With r2SCAN, we obtain for a monoclinic Mg2Y6C(001) slab (space group C2/m) (17.1 Å thick) (remark: doubtful: it includes the strain energy of another functional's geometry) a surface energy of 1.1 J/m2.
Calculations on an orthorhombic Ca2MgWN4(110) slab (space group Pmn21) (9.5 Å thick) with HSE06 yield an IP of 4.1 eV.
With r2SCAN, we obtain for Cd3ZnTe4 (space group Pmc21) a ΔEf of -0.6 eV per atom.
Calculations on Na substituting for Ba in BaAgCrTe3 (space group P21/m) (1 in 4) with PBEsol (remark: doubtful: the moment doesn't fit the electron count, so bands are partly filled on this k-mesh) yield a total magnetic moment per cell of 11.59 μB and a maximum atom-resolved spin moment of 3.070 μB.